B3S3Cl3 [P6_3/m, hexagonal] by HSE06 → computed band gap 4.8 eV
GaVO3(OH)2 [P-1, triclinic] by r2SCAN+rVV10 → density 3.52 g/cm³, energy above competing phases 49 meV/atom, cohesive energy 4.89 eV/atom
Ba3Y2Zr2Si16N28 [Cmm2] by r2SCAN → magnetic moment 0.0 μB/atom
indium tungsten nitride (In3W4N6) [P-6m2, hexagonal] by r2SCAN+rVV10 → density 11.70 g/cm³, energy above competing phases 12 meV/atom, cohesive energy 5.87 eV/atom, states at Fermi level 0.24 per eV per atom
Cs6Cu12ScTi2Mo2ReTe8Se12S4 [Pm, monoclinic] by r2SCAN → magnetic moment 0.0 μB/atom
rhenium boride (Re5B6) [P6_3/mmc, hexagonal] by a learned potential, on a structure that the potential relaxed and DFT didn't → volume by a learned potential, on a structure that it relaxed and DFT didn't 10.07 Å³ per atom, formation energy by a learned potential, on a structure that it relaxed and DFT didn't -0.171 eV per atom, energy above rivals by a learned potential, on a structure that it relaxed and DFT didn't 172 meV per atom
TeS2(0001) surface [P-3m1, trigonal] by r2SCAN+rVV10 → ionization potential 6.1 eV
vanadium oxide (V2O5) [Pnma, orthorhombic] by HSE06 → computed band gap 3.6 eV [experiment: V2O5 (Pmmn): band gap = 2.17 eV (n-type, bulk oxide)]
Mg2SnSiP4 [I-4, tetragonal] by r2SCAN+rVV10 → formation energy -0.5 eV/atom
Sr2Si3O8 [P2_1/c, monoclinic] by r2SCAN → bulk modulus 45 GPa
Ca3Zn3Te2O12 [Ia-3d] by HSE06 → computed least direct gap 4.29 eV
lead titanium oxide (Pb15TiO17) [Pmm2, orthorhombic], ion: O, by: vacancy, directions: 1 by a search for hops corrected in HSE06 (with a learned potential, which alone relaxed some or all structures) → migration barrier for O by vacancies along the easiest path, by HSE06 0.31 eV